ZrCu2OI4 (Immm) was studied in r2SCAN+rVV10, where its formation enthalpy equals -1.0 eV/atom.
Na3SbO3 (I-43m) was studied in r2SCAN, where its conduction-band effective mass equals 6.19 m_0.
Within r2SCAN+rVV10 with independent particles and HSE06's gap, at long wavelengths, CdHgS2 (Ibam) (gap: HSE06, wavelength: 589, thickness: 500) is found to have an independent-particle refractive index in the long-wavelength limit of 2.51 and an IPA birefringence Δn(0) in the static limit of 0.410.
Within r2SCAN, static, by perturbation theory, Rb3VO2S2 (Fmm2) is found to have a static SHG coefficient d for parallel polarizations in the optimal direction of 10.37 pm/V and a static powder SHG coefficient of 5.85 pm/V.
Ir2Mg3H5 (Cm) was studied in isotropic Eliashberg theory in PBEsol, where its isotropic Eliashberg Tc equals 0.1 K.
PbCs2Se3 (Cmce) was studied in r2SCAN, where its magnetic moment per atom equals 0.0 μ_B/atom.
BaCuH (P4/nmm) was studied in r2SCAN+rVV10, where its formation enthalpy equals -0.1 eV/atom.
Within r2SCAN, OsS2 (Pnnm) (temperature: 300, grain: 50) is found to have a r2SCAN BTE 4ph share of heat-carrying phonon scattering at room temperature of 2 %, a thermal-conductivity-weighted median phonon mean free path at room temperature from r2SCAN BTE calculations of 119.7 nm and a ratio of polycrystalline to single-crystal lattice thermal conductivity for 50 nm grains at room temperature in r2SCAN of 35 %.
Within r2SCAN, VThN3 (Ima2) is found to have a magnetic moment per atom of 0.0 μ_B/atom.
Se6Br2 (C2) was studied in r2SCAN, where its calculated density equals 3.93 g/cc, its decomposition energy (negative if stable) equals 26 meV atom⁻¹ and its cohesive energy of the solid equals 2.25 eV/atom.
NaHgSbSe3 (P213) was studied in Pollmann-Büttner model on r2SCAN+rVV10, with the ions' screening, where its direct-exciton EB with ionic screening included equals 0.1121 eV and its direct exciton radius including ionic screening equals 8.0 Å.
Within r2SCAN with spin-orbit coupling, IrNiLa2Si6 (P4mm) is found to have a r2SCAN average energy separation of spin-split bands at the Fermi level of 54 meV.
Within PBEsol, SnCd4RbAs2 (R-3m) is found to have a calculated density of 6.08 g/cc and a density of states at the Fermi level of 0.19 per eV per atom.
Within r2SCAN+rVV10, BaTl2Te2 (R-3m) is found to have a formation enthalpy of -1.0 eV/atom.
Within PBEsol, Ta2SiTe2 (R3m) (wavelength: 633, thickness: 10) is found to have a minimum principal-axis plasma energy ħω_p,min of 0.67 eV, an intermediate-to-maximum principal plasma frequency ratio of 1, a reflectance (633 nm) of 48 %, a Q_LSP (−ε′/ε″) at 633 nm of 0.00, a lightness in CIE L*a*b* colour space of 68 and an a* of 9.
Within HSE06, Mg4B6O13 (I-43m) is found to have a theoretical minimum direct band gap of 6.96 eV.
Within PBE+U, CoLi2F4 (C2/m) is found to have a formation enthalpy of -2.8 eV/atom.
Cd6Cs2As5 (I4/mmm) (pair: As Cd) was studied in a learned potential, where its MLIP-predicted minimum pair-swap energy ΔE_swap equals 0.17 eV and its ΔE of the lowest-energy competing ordering in a small cell (machine-learning potential) equals 95 meV atom⁻¹.
Within r2SCAN, Li4BaAl (P-3m1) is found to have a calculated density of 1.98 g/cc, a decomposition energy (negative if stable) of 33 meV atom⁻¹, a cohesive energy of the solid of 2.04 eV/atom and a density of states at the Fermi level of 0.45 per eV per atom.
Within HSE06, ZnPb4Te5 (P3m1) is found to have a theoretical band-gap energy of 1.3 eV.
AuMgLi2 (F-43m) was studied in r2SCAN, where its magnetic moment per atom equals 0.0 μ_B/atom.
KVWO6 (Cm) was studied in HSE06, where its theoretical minimum direct band gap equals 4.49 eV.
In5P3S2Br2 (Imm2) was studied in r2SCAN+rVV10, where its formation enthalpy equals -0.6 eV/atom.
AlWB (Cmcm) was studied in PBEsol, at 300 K with vibrations, where its PBEsol volume at room temperature including vibrational effects equals 11.59 Å3/atom.
Within r2SCAN, CaH2 (Fm-3m) (temperature: 300) is found to have a largest eigenvalue of κ_lat (r2SCAN, phonon BTE, T = 300 K) of 22.16 W/(m K), an isotopically pure average lattice thermal conductivity at room temperature (r2SCAN, BTE) of 23.42 W/(m K), a r2SCAN BTE 4ph share of heat-carrying phonon scattering at room temperature of 4 %, a thermal-conductivity-weighted median phonon mean free path at room temperature from r2SCAN BTE calculations of 36.1 nm, a lattice thermal conductivity along the a axis at room temperature from the Boltzmann transport equation with r2SCAN of 22.16 W/(m K) and a b-axis κl at room temperature obtained by solving the BTE with the r²SCAN functional of 22.16 W/(m K).
BiRa2F7 (Cm) was studied in r2SCAN, where its formation enthalpy equals -3.5 eV/atom.
Within HSE06, tetragonal AgI is found to have a theoretical band-gap energy of 2.4 eV. In experiments on AgI (phase not stated), the band gap is 2.8 eV (298 K).
Within HSE06, Zn(HCO2)2 (Imm2) is found to have a theoretical minimum direct band gap of 5.27 eV.
Within r2SCAN, averaged at 300 K, sulvanite-type TaCu3S4 is found to have an average hole effective mass of 1.02 m_0.
Within r2SCAN+rVV10, NbAu3Se4 (P-43m) is found to have a magnetic moment per atom of 0.0 μ_B/atom.
Pb6PdRb2 (P-62m) was studied in r2SCAN+rVV10, where its largest principal plasma frequency equals 4.73 eV and its ratio of the highest to the intermediate plasma energy ħω_p equals 3.3.
Within HSE06, KHgBr (P4/nmm) is found to have a cell volume per atom of 51 Å3/atom.